Simulation summary

Task: estimate the r2SCAN+rVV10 result for the reaction N-H* + N-Sn(NMe2)3* → (N)2Sn(NMe2)2* + HNMe2 (later ligand exchange; following N-H* + Sn(NMe2)4 → N-Sn(NMe2)3* + HNMe2; the grafted Sn is bonded to one NH of the surface) on β-Si3N4(0001) with respective NH2 and NH surface densities of 6.0 and 6.0 nm⁻² (1.50 nm² cell) (remark: may be largely strain).
Answer: post-reaction bond distance R(Sn-N) of the newly formed bond 2.05 angstrom